{"compound": "Si₂H₆/fluorinated rutile-TiO₂(110) (F_t 5.2 nm⁻², F_br 5.2 nm⁻²)", "system": "adsorbed as the whole molecule, 0.87 per square nanometre", "method": "r²SCAN+rVV10", "remark": "the surface is metastable, as it has a lower form; at best metastable, as a reacted form is lower in r2SCAN+rVV10", "E_vac(after adsorption) − E_vac(before adsorption) [eV]": 0.03}
{"compound": "atomic Cl adsorbed on bare diamond(100), with symmetric dimers (2×1)", "system": "0.99/nm² coverage", "method": "r²SCAN+rVV10", "E_vac(after adsorption) − E_vac(before adsorption) [eV]": 0.10}